DFT results

gallium zinc oxide (amorphous, 1 Ga per 2 Zn), O atom (neighbours Zn at 1.89 Å (which has 2 O), Zn at 1.92 Å (4 O), Zn at 1.95 Å (4 O); 2.8 Å from the defect) at an O vacancy (charge 0; the missing O was bonded to 4 Zn; nearest metals Zn at 1.4 Å, Zn at 1.4 Å, Zn at 1.7 Å, Zn at 3.1 Å and Zn at 3.4 Å), 1 eV broadening applied, energy calibrant: measured ZnO peak by LAK with a full core hole on r2SCAN geometries (remark: such values missed their lab check; a learned potential made the glass) → oxygen K-edge XAS onset (0.25 Mb cross-section threshold) 531.07 eV, O K-edge XAS centroid (528–548 eV) 538.41 eV, O K-edge XAS peak position (1st of 3 peaks) 533.6 eV, energy position of oxygen K-edge XANES peak 2 of 3 536.1 eV, oxygen K-edge NEXAFS peak position (3rd peak out of 3) 539.9 eV
indium zinc oxide (amorphous, 2 In per 1 Zn), O atom (neighbours Zn at 2.09 Å (which has 5 O), In at 2.13 Å (5 O), In at 2.18 Å (6 O), In at 2.19 Å (6 O)), defect-free, quenched sample 3, rearranged to a lower-energy structure, broadened by 1 eV, energy axis aligned to the experimental ZnO peak by LAK with a full core hole on r2SCAN geometries (remark: such values missed their lab check; a learned potential made the glass) → oxygen K-edge XAS onset (0.25 Mb cross-section threshold) 531.61 eV, O K-edge XAS centroid (528–548 eV) 538.34 eV, O K-edge XAS peak position (1st of 3 peaks) 533.7 eV, energy position of oxygen K-edge XANES peak 2 of 3 535.8 eV, oxygen K-edge NEXAFS peak position (3rd peak out of 3) 537.9 eV
gallium zinc oxide (amorphous, 1 Ga per 5 Zn), O atom (neighbours Zn at 1.91 Å (which has 4 O), Zn at 1.95 Å (4 O), Zn at 2.00 Å (4 O), Ga at 2.08 Å (5 O)), pristine structure from quench run 1, 1 eV line broadening, absolute energy scale set by the measured peak of ZnO by LAK with a full core hole on r2SCAN geometries (remark: such values missed their lab check; a learned potential made the glass) → oxygen K-edge XAS onset (0.25 Mb cross-section threshold) 532.21 eV, O K-edge XAS centroid (528–548 eV) 538.60 eV, O K-edge XAS peak position (1st of 2 peaks) 534.6 eV, energy position of oxygen K-edge XANES peak 2 of 2 537.8 eV
reduced-density amorphous InGaZnO4 (ρ = 5.24 g cm⁻³), O atom (neighbours Ga at 1.93 Å (which has 5 O), Ga at 1.97 Å (4 O), Zn at 2.05 Å (5 O), In at 2.19 Å (5 O)), pristine structure from quench run 1, 1 eV line broadening, absolute energy scale set by the measured peak of ZnO by LAK with a full core hole on r2SCAN geometries (remark: such values missed their lab check; a learned potential made the glass) → oxygen K-edge XAS onset (0.25 Mb cross-section threshold) 532.37 eV, O K-edge XAS centroid (528–548 eV) 538.92 eV, O K-edge XAS peak position (1st of 2 peaks) 533.9 eV, energy position of oxygen K-edge XANES peak 2 of 2 539.8 eV
indium gallium oxide (amorphous, 1 In per 2 Ga), O atom (neighbours Ga at 1.84 Å (which has 4 O), Ga at 1.88 Å (5 O), In at 2.23 Å (6 O)), defect-free, quenched sample 4, rearranged to a lower-energy structure, broadened by 1 eV, energy axis aligned to the experimental ZnO peak by r2SCAN with a full core hole (remark: such values missed their lab check; a learned potential made the glass) → oxygen K-edge XAS onset (0.25 Mb cross-section threshold) 532.00 eV, O K-edge XAS centroid (528–548 eV) 538.50 eV, O K-edge XAS peak position (1st of 4 peaks) 533.8 eV, energy position of oxygen K-edge XANES peak 2 of 4 537.1 eV, oxygen K-edge NEXAFS peak position (3rd peak out of 4) 538.5 eV, photon energy of the 4th of 4 absorption maxima at the oxygen K edge 544.0 eV
gallium zinc oxide (amorphous, 1 Ga per 1 Zn), O atom (neighbours Ga at 1.86 Å (which has 4 O), Ga at 1.88 Å (4 O), Ga at 1.99 Å (5 O)), pristine structure from quench run 6, 1 eV line broadening, absolute energy scale set by the measured peak of ZnO by r2SCAN with half a core hole (remark: such values missed their lab check; a learned potential made the glass) → oxygen K-edge XAS onset (0.25 Mb cross-section threshold) 533.04 eV, O K-edge XAS centroid (528–548 eV) 539.08 eV, O K-edge absorption peak energy (single peak) 537.5 eV
amorphous 2:3:1 indium-gallium-zinc oxide, O atom (neighbours Ga at 1.88 Å (which has 4 O), Ga at 1.93 Å (5 O), Zn at 2.17 Å (5 O), In at 2.29 Å (6 O)), pristine structure from quench run 5, 1 eV line broadening, absolute energy scale set by the measured peak of ZnO by r2SCAN with a full core hole (remark: such values missed their lab check; a learned potential made the glass) → oxygen K-edge XAS onset (0.25 Mb cross-section threshold) 532.36 eV, O K-edge XAS centroid (528–548 eV) 538.88 eV, O K-edge XAS peak position (1st of 3 peaks) 534.9 eV, energy position of oxygen K-edge XANES peak 2 of 3 538.2 eV, oxygen K-edge NEXAFS peak position (3rd peak out of 3) 545.2 eV
indium gallium oxide (amorphous, 2 In per 1 Ga), O atom (neighbours Ga at 1.87 Å (which has 4 O), In at 2.10 Å (6 O), In at 2.13 Å (6 O)), defect-free, quenched sample 5, rearranged to a lower-energy structure, broadened by 1 eV, energy axis aligned to the experimental ZnO peak by LAK with a full core hole on r2SCAN geometries (remark: such values missed their lab check; a learned potential made the glass) → oxygen K-edge XAS onset (0.25 Mb cross-section threshold) 531.87 eV, O K-edge XAS centroid (528–548 eV) 538.38 eV, O K-edge XAS peak position (1st of 4 peaks) 533.7 eV, energy position of oxygen K-edge XANES peak 2 of 4 535.8 eV, oxygen K-edge NEXAFS peak position (3rd peak out of 4) 537.7 eV, photon energy of the 4th of 4 absorption maxima at the oxygen K edge 541.5 eV
amorphous Ga-Zn oxide (Ga:Zn = 5:1), O atom (neighbours Ga at 1.82 Å (which has 4 O), Ga at 1.91 Å (4 O), Ga at 2.06 Å (6 O); 2.67 Å from the defect) at an O vacancy (charge 0; the missing O was bonded to 3 Ga; nearest metals Ga at 1.6 Å, Ga at 1.6 Å, Ga at 2.3 Å, Ga at 3.3 Å and Ga at 3.7 Å), 1 eV broadening, energy scale calibrated to ZnO's measured peak by r2SCAN with a full core hole (remark: such values missed their lab check; a learned potential made the glass) → oxygen K-edge XAS onset (0.25 Mb cross-section threshold) 532.35 eV, O K-edge XAS centroid (528–548 eV) 538.61 eV, O K-edge XAS peak position (1st of 2 peaks) 536.1 eV, energy position of oxygen K-edge XANES peak 2 of 2 541.5 eV
amorphous 1:3:2 indium-gallium-zinc oxide, O atom (of a hydroxyl; neighbours Zn at 1.91 Å (which has 4 O), Zn at 2.01 Å (4 O), Zn at 2.09 Å (5 O); H at 0.993 Å; 0.99 Å from the defect) at interstitial H (charge +1; as a hydroxyl; nearest metals Ga at 2.3 Å, Zn at 2.4 Å, Zn at 2.4 Å, Ga at 2.7 Å and Zn at 2.7 Å), 1 eV broadening applied, energy calibrant: measured ZnO peak by r2SCAN with a full core hole (remark: such values missed their lab check; a learned potential made the glass) → oxygen K-edge XAS onset (0.25 Mb cross-section threshold) 533.95 eV, O K-edge XAS centroid (528–548 eV) 540.04 eV, O K-edge XAS peak position (1st of 2 peaks) 539.9 eV, energy position of oxygen K-edge XANES peak 2 of 2 547.1 eV